Li₂BAsO₄ (Cc); r2SCAN; static ε_r: 4.7